r²SCAN+rVV10 run on EtCOOH adsorbed on TiN(111), with a full layer of O in the places of the next N, intact molecule, surface coverage 1.08 nm^-2 (remark: not checked against measurements; an idealized termination; at best metastable, as a reacted form is lower in r2SCAN+rVV10; a bond of the surface opens) finished: adsorption energy (negative if bound) = -0.84 eV
a mean-field microkinetic model on rev-vdW-DF2 (worse than guessing on published processes) run on plasma-free, thermal ALD of MnP-type RhSi on its own Si-terminated (011) face (indexed with b < a < c), dosing Rh(CH₂CHCH₂)₃ before SiH₄, doses: 10 Pa for 2 s then 100 Pa for 10 s, with 5 s purges (remark: this model missed its lab check; growth from the precursor alone may be false; the precursor already loosens a ligand as it lands; the model has no sink for the precursor's carbon, so any that stays limits growth; self-limited growth, with solid SiC favoured) finished: net Rh growth per cycle (100 °C) = 1.0 atoms/nm², net Si growth per cycle (100 °C) = 1.4 atoms/nm²
B2GP-PLYP-D3(BJ)//ωB97X-D3(BJ) run on reaction OsI(g) → Os(g) + I(g) (remark: not checked against measurements) finished: bond dissociation energy at 0 K = 2.41 eV
r2SCAN meta-GGA run on interstitial Ga impurity in hydrogenated silicon nitride dielectric (amorphous SiN:H, [H] = 20 at.%), q = +2, midgap Fermi level, mean over the most stable site in each supercell (remark: not checked against measurements; the glass is a bond-switching model; charge or spin leaves the guest in some cells; the guest binds to a flaw of the glass in some cells) finished: solution energy (against bulk Ga) = 3.31 eV, solution energy (against a free Ga atom) = 0.47 eV
r2SCAN meta-GGA run on osmium (Os) (P6₃/mmc), glide on (0001) with slip vector 1/3[1-100], normal strain of +3% across the plane (positive = tensile), σ⊥ held at the resulting value and its work included finished: slip vector length = 1.581 Å
r2SCAN meta-GGA run on titanium trialuminide (TiAl₃) (I4/mmm), V_Ti–B complex, B coordinated by 5 Al and 3 Ti, host Al displaced from the lattice sites (remark: rough, from a coarse k-mesh) finished: relaxation volume = -3.9 Å³
LAK run on AgIn₃Zr₅ (P6₃/mcm), at the r2SCAN equilibrium geometry finished: ballistic conductance per area (across the (0001) plane) = 0.609 ×10¹⁵ S/m², ballistic conductance per area (across the (10-10) plane) = 0.283 ×10¹⁵ S/m², ballistic conductance per area (across the (11-20) plane) = 0.282 ×10¹⁵ S/m², ballistic conductance per area (across the (10-11) plane) = 0.511 ×10¹⁵ S/m²
ωB97M-V//ωB97X-D3(BJ) run on dissociative (e,2e) reaction of gas-phase O₃ leading to neutral O₂ and the O⁺ ion, parent molecule: ozone (remark: the double hybrid and the other functionals disagree; spin-contaminated) finished: thermochemical threshold energy at 0 K = 14.48 eV
PBE0-D3(BJ)//ωB97X-D3(BJ) run on dissociative (e,2e) reaction of gas-phase CHFI₂ leading to neutral CHI₂ and the F⁺ ion finished: thermochemical threshold energy at 0 K = 21.75 eV
PW6B95-D3(BJ)//ωB97X-D3(BJ) run on gas-phase reaction MoOCl4 + Si(NH2)(OSiH3)3 → MoO(NHSi(OSiH3)3)Cl3 + HCl, second reactant: a molecular model of an amino group on oxide; surface modeled: silicon oxynitride (remark: not checked against measurements) finished: activation enthalpy at 298 K (from separated reactants, singlet path) = 12.8 kJ/mol
r2SCAN meta-GGA run on H at the Rh(111)/N-terminated wurtzite AlN(000-1) coincidence interface, optimal segregation site, A = 0.75 nm² per solute, coincidence lattice of 4:3 surface meshes, azimuthal rotation 30°, AlN strained by -0.1% and -0.1% (remark: an idealized interface, with no sites tried inside the AlN) finished: shortest H-N distance from the solute = 1.06 Å, Bader charge of the H solute = 0.28 e, Voronoi volume of the H solute = 8.5 Å³
scalar-relativistic Hartree-Fock run on free pair of neutral phosphorus and barium atoms, state: lowest found, energy reference: free atoms (remark: not checked against measurements) finished: interaction energy (0.6 Å apart) = 895.0 eV, interaction energy (0.7 Å apart) = 543.8 eV, interaction energy (0.8 Å apart) = 349.5 eV, interaction energy (0.9 Å apart) = 238.4 eV, interaction energy (1 Å apart) = 167.5 eV, interaction energy (1.1 Å apart) = 117.1 eV